Calculated properties

Bi₂ZnZr₃Hf₃ (#157), neutral Zn_Zr center, vs. pure elements, 27 atoms/cell; r2SCAN meta-GGA; formation energy E_f 2.01 eV
SnTl₂Te₅ (#69), neutral Te_Tl center (next to 12 Te and 2 Tl), vs. pure elements, 32 atoms/cell; r2SCAN+SOC (remark: doubtful: it includes the strain energy of another functional's geometry); formation energy E_f 1.85 eV
Sc2FeSiSn (C2/m), neutral Fe-on-Si antisite, 30-atom cell, from the pure elements; SevenNet-l3i5 (machine-learned potential); formation energy E_f 1.94 eV
ScY₅Sb₆ (#12), neutral Sbᵢ center, vs. pure elements, 36 atoms/cell; r2SCAN meta-GGA; formation energy E_f 3.65 eV